First-principles data

Ta8Co in I4/mmm was studied in r2SCAN, where its PDOS(E_F) of tantalum 5d orbitals per eV per atom of Ta equals 0.75 and its PDOS(E_F) of cobalt 3d orbitals per eV per atom of Co equals 0.36.

Within r2SCAN, Ti2TaCo3 in P4/mmm is found to have a PDOS(E_F) of titanium 3d orbitals per eV per atom of Ti of 0.75, a PDOS(E_F) of tantalum 5d orbitals per eV per atom of Ta of 0.96 and a PDOS(E_F) of cobalt 3d orbitals per eV per atom of Co of 0.24.

MgAgAu4Al2 in R-3m was studied in r2SCAN, where its PDOS(E_F) of silver 4d orbitals per eV per atom of Ag equals 0.056, its PDOS(E_F) of gold 5d orbitals per eV per atom of Au equals 0.069 and its PDOS(E_F) of aluminum 3p orbitals per eV per atom of Al equals 0.37.

YGeS in I4/mmm was studied in r2SCAN, where its PDOS(E_F) of yttrium 4d orbitals per eV per atom of Y equals 0.37, its PDOS(E_F) of germanium 4s orbitals per eV per atom of Ge equals 0.033, its PDOS(E_F) of germanium 4p orbitals per eV per atom of Ge equals 0.44 and its PDOS(E_F) of sulfur 3p orbitals per eV per atom of S equals 0.054.

TiNbNiAu in P4mm was studied in r2SCAN, where its PDOS(E_F) of titanium 3d orbitals per eV per atom of Ti equals 0.57, its PDOS(E_F) of niobium 4d orbitals per eV per atom of Nb equals 0.53, its PDOS(E_F) of nickel 3d orbitals per eV per atom of Ni equals 0.31 and its PDOS(E_F) of gold 5d orbitals per eV per atom of Au equals 0.050.

Within r2SCAN, ThGa in Pnma is found to have a PDOS(E_F) of thorium 6d orbitals per eV per atom of Th of 0.89, a PDOS(E_F) of thorium 5f orbitals per eV per atom of Th of 0.19, a PDOS(E_F) of gallium 4s orbitals per eV per atom of Ga of 0.022 and a PDOS(E_F) of gallium 4p orbitals per eV per atom of Ga of 0.25.

Within r2SCAN, MgTi3Ni4 in R-3m is found to have a PDOS(E_F) of titanium 3d orbitals per eV per atom of Ti of 1.02 and a PDOS(E_F) of nickel 3d orbitals per eV per atom of Ni of 0.46.

Within r2SCAN, Fe3Co in P2/m is found to have a PDOS(E_F) of iron 3d orbitals per eV per atom of Fe of 0.28 and a PDOS(E_F) of cobalt 3d orbitals per eV per atom of Co of 0.16.